Calculated properties

1. LaBi2O4Cl (P4/mmm), +2.25% shear deformation between [110] and [001]: PBEsol lowest optical phonon at the zone centre (negative if imaginary) 51.18 cm⁻¹
2. MgZnSSe (P3m1), (0001)-plane biaxial strain: -1.2%: PBEsol lowest optical phonon at the zone centre (negative if imaginary) 66.76 cm⁻¹, mean electronic relative permittivity 5.523, long-wavelength refractive index (mean over directions) 2.350
3. TaRe (Cmmm), uniaxially strained by +1% along [010]: PET-OMat-S (machine-learned potential) lowest optical phonon at the zone centre (negative if imaginary) 134.9 cm⁻¹
4. Li2TaBiN4 (C2/m): MACE-MPA-0 (machine-learned potential) lowest optical phonon at the zone centre (negative if imaginary) -179.6 cm⁻¹
5. GaAl2P2Sb (P3m1): PET-OMat-S (machine-learned potential) lowest optical phonon at the zone centre (negative if imaginary) 52.87 cm⁻¹
6. PtS (P4_2/mmc), (001)-plane biaxial strain: -2%: optB88-vdW lowest optical phonon at the zone centre (negative if imaginary) 101.4 cm⁻¹
7. Li2FeO3 (Cmc2_1): PET-OMat-S (machine-learned potential) lowest optical phonon at the zone centre (negative if imaginary) 106.7 cm⁻¹
8. TaW (Cmme): EAM (force field) lowest optical phonon at the zone centre (negative if imaginary) 69.47 cm⁻¹